DFT results

| crystal | space group | case | theory | calculated bandgap energy [eV] |
|---|---|---|---|---|
| Cu3 Pt4 W1(100) slab | I4/mmm, tetragonal | t_film = 9.7 Å | DFT (PBEsol) | 0.00 |